BaCa3Zn2N2Sb2 (Pm) by DFT-HSE06 => mean atomic volume 23.8 Å³/atom
(110) Mn2Zn5 surface (C2/c, no. 15), 8.6-Å-thick slab by HISS (remark: not the ground state; doubtful) => spin polarization ratio near the Fermi energy -17.41 %
(001) SrCaInN surface (Cmcm, no. 63), 7.4-Å-thick slab by r2SCAN+SOC => mean density of states in a window of roughly ±0.2 eV centred on E_F 0.455 states/eV per atom
(001) Rh4Ni surface (I4/mmm, no. 139), 18.2-Å-thick slab by HSE12s => mean density of states in a window of roughly ±0.2 eV centred on E_F 0.881 states/eV per atom